First-principles data

## amorphous multicomponent oxide with In, Ga and Zn cations in a mole ratio of 3:2:1, O atom (bonded to 2 In and 1 Ga; 3.16 Å from the defect) at an O vacancy holding one H (charge +1; as H on metal; the missing O was bonded to 3 In and 1 Ga; nearest metals In at 2.1 Å, In at 2.3 Å, In at 2.3 Å, Ga at 2.4 Å and Ga at 3.7 Å)
HSE06 on r2SCAN geometries results
remark: such values missed their lab check; a learned potential made the glass
C_Q(¹⁷O): 5.26 MHz

## amorphous multicomponent oxide with In, Ga and Zn cations in a mole ratio of 4:1:1, O atom (bonded to 4 In; 3.60 Å from the defect) at an O vacancy holding one H (charge -1; as H on metal; the missing O was bonded to 4 In; nearest metals In at 1.9 Å, In at 1.9 Å, In at 2.2 Å, In at 2.7 Å and In at 3.9 Å)
HSE06 on r2SCAN geometries results
remark: such values missed their lab check; a learned potential made the glass; it may ionize in a larger cell; metals trap two of the electrons, and in HSE06 such forms are almost never as stable as charge +1; the sign means little, as η is near 1
C_Q(¹⁷O): -3.35 MHz

## amorphous multicomponent oxide with In, Ga and Zn cations in a mole ratio of 1:4:1, O atom (bonded to 1 In, 1 Ga and 1 Zn; 2.82 Å from the defect) at an O vacancy (charge +2; the missing O was bonded to 1 In and 2 Ga; nearest metals Ga at 2.6 Å, In at 2.6 Å, Ga at 2.8 Å, Ga at 3.0 Å and Ga at 3.2 Å)
r²SCAN results
remark: such values missed their lab check; a learned potential made the glass
C_Q(¹⁷O): 6.32 MHz
electric field gradient asymmetry parameter: 0.57

## a-Ga-Zn-O (cation ratio Ga:Zn = 1:2), O atom (bonded to 1 Ga and 2 Zn; 3.87 Å from the defect) at an O vacancy holding one H (charge -1; as H on metal; the missing O was bonded to 1 Ga and 2 Zn; nearest metals Zn at 1.4 Å, Ga at 1.6 Å, Zn at 2.3 Å, Zn at 3.2 Å and Zn at 3.3 Å)
r²SCAN results
remark: such values missed their lab check; a learned potential made the glass; metals trap two of the electrons, and in HSE06 such forms are almost never as stable as charge +1
C_Q(¹⁷O): 5.03 MHz
electric field gradient asymmetry parameter: 0.37

## amorphous In-Ga oxide (In:Ga = 1:2), O atom (neighbours Ga at 1.77 Å (which has 4 O), In at 2.13 Å (4 O), In at 2.14 Å (6 O); 2.95 Å from the defect) at an O vacancy (charge 0; the missing O was bonded to 3 Ga; nearest metals Ga at 1.5 Å, In at 2.2 Å, Ga at 2.8 Å, Ga at 2.9 Å and Ga at 3.4 Å)
LAK on r2SCAN geometries results
remark: such values missed their lab check; a learned potential made the glass
C_Q(¹⁷O): 4.06 MHz
electric field gradient asymmetry parameter: 0.74

## amorphous In-Zn oxide (In:Zn = 2:1), O atom (bonded to 3 In and 1 Zn at 1.99 to 2.21 Å), defect-free, quenched sample 6
LAK on r2SCAN geometries results
remark: such values missed their lab check; a learned potential made the glass
C_Q(¹⁷O): -2.82 MHz

## Ga2O3 in the amorphous phase, O atom (bonded to 3 Ga at 1.82 to 1.98 Å), defect-free, quenched sample 8
LAK on r2SCAN geometries results
remark: such values missed their lab check; a learned potential made the glass
C_Q(¹⁷O): 5.46 MHz

## a-Ga-Zn-O (cation ratio Ga:Zn = 1:1), O atom (bonded to 1 Ga and 3 Zn at 1.78 to 2.10 Å), defect-free, quenched sample 6
r2SCAN with semicore states results
remark: such values missed their lab check; a learned potential made the glass
C_Q(¹⁷O): -2.42 MHz

## amorphous multicomponent oxide with In, Ga and Zn cations in a mole ratio of 1:3:2, O atom (bonded to 1 In and 2 Zn; 3.95 Å from the defect) at an O vacancy (charge 0; the missing O was bonded to 2 In, 1 Ga and 1 Zn; nearest metals In at 1.8 Å, Zn at 1.9 Å, In at 2.3 Å, Zn at 3.2 Å and Ga at 3.2 Å)
LAK on r2SCAN geometries results
remark: such values missed their lab check; a learned potential made the glass; includes a lasting rearrangement of the glass
C_Q(¹⁷O): 5.40 MHz

## amorphous multicomponent oxide with In, Ga and Zn cations in a mole ratio of 1:3:6, O atom (bonded to 3 Zn; 3.79 Å from the defect) at interstitial H (charge +1; as a hydroxyl; nearest metals Zn at 2.2 Å, Zn at 2.4 Å, Ga at 2.4 Å, In at 2.7 Å and Zn at 2.8 Å)
HSE06 on r2SCAN geometries results
remark: such values missed their lab check; a learned potential made the glass
C_Q(¹⁷O): 2.26 MHz

## amorphous multicomponent oxide with In, Ga and Zn cations in a mole ratio of 2:1:3, O atom (bonded to 2 In and 2 Zn; 3.47 Å from the defect) at an O vacancy holding one H (charge +1; as H on metal; the missing O was bonded to 2 In, 1 Ga and 1 Zn; nearest metals Ga at 1.7 Å, In at 2.2 Å, In at 2.5 Å, Zn at 2.5 Å and Ga at 3.2 Å)
r²SCAN results
remark: such values missed their lab check; a learned potential made the glass
C_Q(¹⁷O): -2.45 MHz
electric field gradient asymmetry parameter: 0.46

## a-Ga-Zn-O (cation ratio Ga:Zn = 2:1), O atom (bonded to 2 Ga and 1 Zn; 3.38 Å from the defect) at interstitial H (charge -1; as a hydroxyl; nearest metals Zn at 2.3 Å, Ga at 2.4 Å, Zn at 2.9 Å, Ga at 2.9 Å and Ga at 3.1 Å)
HSE06 on r2SCAN geometries results
remark: such values missed their lab check; a learned potential made the glass; metals trap two of the electrons; includes a lasting rearrangement of the glass
C_Q(¹⁷O): 5.45 MHz